DFT-PBEsol predicts that Y2NAs in P3m1 has a directionally averaged hole effective mass (harmonic mean) of 1.304 m0.

DFT-r2SCAN predicts that Cd4SSeTe2 in P3m1 has a directionally averaged hole effective mass (harmonic mean) of 0.258 m0.

DFT-PBEsol gives Cu2GaAlO4 in No. 12 (remark: doubtful) a directionally averaged hole effective mass (harmonic mean) of 1.709 m0.

WC gives Ga3AlP4 in No. 156 (+2% [0001] uniaxial strain, lateral dimensions fixed) a directionally averaged hole effective mass (harmonic mean) of 0.269 m0.

WC predicts that hexagonal La2O3 in P-3m1 (-3% biaxial strain in the (0001) plane) has a directionally averaged hole effective mass (harmonic mean) of 1.202 m0.

PBE+D3 gives Al2PAs in No. 156 ((11-20) in-plane biaxial strain of -4.5%, no out-of-plane cell relaxation) a directionally averaged hole effective mass (harmonic mean) of 0.398 m0, an E_strain of 55.66 meV atom⁻¹ and an average of the two in-plane principal stresses (tension taken as positive) of -9.764 GPa.

DFT-PBE predicts that PbHfO3 in No. 55 ([010] axis strained uniaxially by +0.5%) (remark: doubtful) has a directionally averaged hole effective mass (harmonic mean) of 0.708 m0.

DFT-PBE gives HfZrO4 in No. 7 (-2.4% (001) biaxial strain) a directionally averaged hole effective mass (harmonic mean) of 1.642 m0, an E_strain of 17.95 meV atom⁻¹ and an average of the two in-plane principal stresses (tension taken as positive) of -9.995 GPa.

DFT-PBEsol gives InGa2AlO6 in No. 146 (+1% [1-100] uniaxial strain, lateral dimensions fixed) (remark: doubtful) a directionally averaged hole effective mass (harmonic mean) of 1.603 m0.

PBE+D3(BJ) predicts that Sb3AsSe3 in No. 160 has a directionally averaged hole effective mass (harmonic mean) of 0.742 m0.

DFT-PBE predicts that SiGe5N8 in No. 9 (remark: doubtful) has a directionally averaged hole effective mass (harmonic mean) of 1.535 m0.

DFT-PBEsol gives tetragonal PbTiO3 ([110] axis strained uniaxially by +1.6%) a directionally averaged hole effective mass (harmonic mean) of 0.475 m0, an E_strain of 1.816 meV atom⁻¹ and a uniaxial normal stress (compression negative) of 2.865 GPa.